Computed values

We ran GGA-PBEsol on Ag4Pd2Ni2Mg (space group Immm) and found that its atomic volume is 14.7 Å^3/atom. When BiSn2Au6 (space group C2/c) is calculated with HSE12, the mean density of states in a window of roughly ±0.4 eV centred on EF is 0.299 states/eV per atom.